DFT results

crystal, space group, case, theory, remark, enthalpy difference with respect to the Imma structure [meV atom⁻¹]
LaAlO₃, No. 140, at 2 GPa, r2SCAN meta-GGA, doubtful: it includes the strain energy of another functional's geometry, 0.090